c-BAs, hydrogen dopant on an arsenic site (H_As) by r2SCAN (remark: this charge state isn't settled) → μ_H in the PAW sphere at defect charge state q = +1 0.01 μB